First-principles data

Q: What does DFT (PBEsol) give for MgZrF6 (Fm-3m)?
A: The formation energy per atom is -3.71 eV per atom.

Q: What does DFT (r2SCAN) give for Cd1 Ga1 Se2 Te2 Tl1 (C2) (remark: doubtful)?
A: The electron effective mass is 0.13 mₑ.